{"compound": "PbGe5", "space_group": "P3m1", "method": "r2SCAN", "remark": "without LO-TO splitting", "maximum zone-center phonon frequency (no LO-TO splitting) [cm-1]": 270}